Computed values

Compound & Case & Functional & Remark & Result \\
\hline
a-SiO₂ (4.1 OH/nm²) & reaction O-H* + RuO4 → O-RuO3(OH)* at a full inhibitor layer of butylphosphonic acid (bound by BuPO3H2 + OH* → PC4H10O3* + H2O; 3.4 per nm²), 1.45 nm² cell, gas at 10 Pa & transition-state theory on HSE06-D3(BJ)//r²SCAN+rVV10 & not checked against measurements; one patch of a glass that a learned potential made; the product can fall back, so it assumes a further step that takes 1 s; the slab has a lower form; with estimated vibrations & log10 of the net rate per site in s⁻¹ at 150 °C, ignoring competing reactions -33.3; log10 of the net rate per site in s⁻¹ at 250 °C, ignoring competing reactions -29.2; log10 of the net rate per site in s⁻¹ at 350 °C, ignoring competing reactions -26.5 \\
a-Si₃N₄ with 4.3 NH₂/nm² and 4.3 NH/nm² & reaction [CH3O3S]* + HfCp(NMe2)3 → NMe2* + [CH3O3S]Hf(C5H5)(NMe2)2 (HfCp(NMe2)3 = (cyclopentadienyl)tris(dimethylamido)hafnium) at a full inhibitor layer of methanesulfonic acid (bound by MeSO3H + NH2* → CH3SO3* + NH3; 3.4 per nm²), 1.16 nm² cell, gas at 10 Pa & transition-state theory on HSE06-D3(BJ)//r²SCAN+rVV10 & not checked against measurements; from a constrained structure, not a true saddle; its edge-sharing tetrahedra may be unusually reactive; one patch of a glass that a learned potential made; the final products' energy is unknown; the slab has a lower form; with estimated vibrations & log10 of the net rate per site in s⁻¹ at 150 °C, ignoring competing reactions -44.7; log10 of the net rate per site in s⁻¹ at 250 °C, ignoring competing reactions -37.0; log10 of the net rate per site in s⁻¹ at 350 °C, ignoring competing reactions -31.7 \\
bare (0001) face of ruthenium & reaction HfCp(NMe2)3 → Hf(C5H5)(NMe2)2* + NMe2* (HfCp(NMe2)3 = (cyclopentadienyl)tris(dimethylamido)hafnium) at a full inhibitor layer of 1,3-dimethylimidazol-2-ylidene (bound by IMe → C5H7N2* + ½ H2; 3.8 per nm²), 1.57 nm² cell, gas at 10 Pa & transition-state theory on rev-vdW-DF2//r²SCAN+rVV10 & not checked against measurements; a surface atom is drawn up, over an unknown barrier; from a constrained structure, not a true saddle; the final products' energy is unknown; with estimated vibrations & log10 of the net rate per site in s⁻¹ at 150 °C, ignoring competing reactions -67.6; log10 of the net rate per site in s⁻¹ at 250 °C, ignoring competing reactions -56.0; log10 of the net rate per site in s⁻¹ at 350 °C, ignoring competing reactions -48.1 \\
TiN(111) with a full monolayer of O at the next-layer N lattice sites and 1/3 ML H bonded to O & reaction O-H* + MoOCl4 → O-MoCl4(OH)*, 0.93 nm² cell, gas at 10 Pa & transition-state theory on r²SCAN+rVV10 & this method missed its lab check on sticking probabilities; includes a rearrangement of the surface; the product can fall back, so it assumes a further step that takes 1 s & log10 of the net rate per site in s⁻¹ at 150 °C, ignoring competing reactions -2.4; log10 of the net rate per site in s⁻¹ at 250 °C, ignoring competing reactions -1.8; log10 of the net rate per site in s⁻¹ at 350 °C, ignoring competing reactions -1.4; log10 of the net rate per site in s⁻¹ at 450 °C, ignoring competing reactions -1.8 \\
bare (110) face of tungsten & reaction C4H7O* → C3H7* + CO* at a full inhibitor layer of butanoic acid (bound by nPrCOOH → C4H7O* + O* + ½ H2; 4.0 per nm²), 1.48 nm² cell & transition-state theory on r²SCAN+rVV10 & this method missed its lab check on layers' densities and losses; faster ways of decomposing weren't searched; the product can fall back, so it assumes a further step that takes 1 s; the products may lie far above their lowest places & log10 of the net rate per site in s⁻¹ at 150 °C, ignoring competing reactions -20.4; log10 of the net rate per site in s⁻¹ at 250 °C, ignoring competing reactions -16.5; log10 of the net rate per site in s⁻¹ at 350 °C, ignoring competing reactions -13.9; log10 of the net rate per site in s⁻¹ at 450 °C, ignoring competing reactions -12.0 \\
amorphous Al2O3 with 7.2 OH per nm² & reaction O-[C3H9Si]* + MoF6 → O-MoF5* + [C3H9Si]F at a full inhibitor layer of (dimethylamino)trimethylsilane (bound by SiMe3(NMe2) + H* → SiC3H9* + C2H7N; 2.7 per nm²), less one molecule per cell,, 1.11 nm² cell, gas at 10 Pa & transition-state theory on r²SCAN+rVV10 & not checked against measurements; an unconfirmed saddle; one patch of a glass that a learned potential made; the slab has a lower form; with estimated vibrations & log10 of the net rate per site in s⁻¹ at 250 °C, ignoring competing reactions -1.5; log10 of the net rate per site in s⁻¹ at 400 °C, ignoring competing reactions -1.4; log10 of the net rate per site in s⁻¹ at 550 °C, ignoring competing reactions -1.2 \\
amorphous HfO2 with 6.7 OH per nm² & reaction HfCl4 → HfCl3* + Cl* at a full inhibitor layer of butylamine (bound by BuNH2 + OH* → C4H10N* + H2O; 4.2 per nm²), 1.19 nm² cell, gas at 10 Pa & transition-state theory on HSE06-D3(BJ)//r²SCAN+rVV10 & not checked against measurements; from a constrained structure, not a true saddle; one patch of a glass that a learned potential made; other bonds change too; the product can fall back, so it assumes a further step that takes 1 s; with estimated vibrations & log10 of the net rate per site in s⁻¹ at 150 °C, ignoring competing reactions 4.2; log10 of the net rate per site in s⁻¹ at 250 °C, ignoring competing reactions 4.1; log10 of the net rate per site in s⁻¹ at 350 °C, ignoring competing reactions 3.9 \\